DFT-PBEsol predicts that orthorhombic Sc2Ga3AlN6 (Cmmm) has a lowest optical phonon at the zone centre (negative if imaginary) of 122.0 cm⁻¹.
DFT-HSE06 gives a (100) slab of PdAu4Ag3 (about 10 Å thick ({110} on the underlying tetragonal axes), with Li for the outermost Ag) a calculated band gap of 0.00 eV.
DFT-r2SCAN gives tetragonal YMn2Pd9 (P4/mmm) (remark: not the ground state) a density of states within about 0.4 eV of the Fermi level of 0.706 states/eV per atom, a spin polarisation near the Fermi level of -12.91 % and a largest spin moment on one atom of 4.269 μB.
DFT-r2SCAN predicts that the (11-20) surface of rhombohedral Ti2CSb (R-3m) (4.8 Å film) has a density of states within about 0.2 eV of the Fermi level of 0.735 states/eV per atom.
DFT-HSE06 gives the (10-11) surface of BaCaBiBr (R-3m) (13.5 Å film) an ionization potential of 3.95 eV.
SCAN+rVV10 gives the (11-20) surface of Ba2MgAu (R3m) (4.7 Å film) a work function of 2.56 eV.
DFT-HSE06 predicts that a neutral Zn vacancy in Mg3ZnO4 (C2/m) (32-atom cell) has a calculated widest gap near the Fermi level of 3.587 eV, a calculated gap between filled and empty levels of 0.404 eV, a net spin moment of the cell of 2 μB and a largest spin moment on one atom of 0.411 μB.
DFT-HSE06 gives a neutral V_K center in monoclinic KYGeS4 (P21) (28-atom cell, from the pure elements) (remark: doubtful: it includes the strain energy of another functional's geometry) a formation energy of 4.49 eV.